First-principles data

Task: estimate the ωB97X-D3(BJ) result for the reactant complex of the gas-phase ligand exchange Ni(acac)2 + AlI3 → Ni(acac)I + Al(acac)I2 (triplet; acac: acetylacetonate).
Answer: internuclear distance R(C–Al) of the additional bond between the two reactant fragments 2.07 Å, MBO(C–Al) for the additional bond between reactants 1 and 2 0.66, sum of Hirshfeld charges on the atoms of the first reactant 0.17 e and summed atomic spin populations Σρ_spin of the reactant 1 fragment 1.93